With RPBE//r2SCAN+rVV10, we obtain for the etch step (*O)2Si(OH)2 + H2O(g) → (*O)Si(OH)3 + *OH (H2O breaking the Si-O back bond; once the site has reacted with 1 H2O) on amorphous SiO2 with 1.4 free OH per nm² (at the Si that starts bonded to O at 1.61, O at 1.62, O at 1.63 and O at 1.63 Å, whose 1.63 Å bond breaks, 1.45 nm² cell) (remark: r2SCAN+rVV10 missed its lab check on barriers; a higher saddle may lie on the way; one patch of a glass that a learned potential made; one site of one small amorphous model; the surface is metastable, as it has a lower form) an E(TS) − E(adsorbed reactants) of 1.37 eV, an E(TS) − E(separated reactants) of 1.21 eV and an Ea (reverse) of 1.00 eV.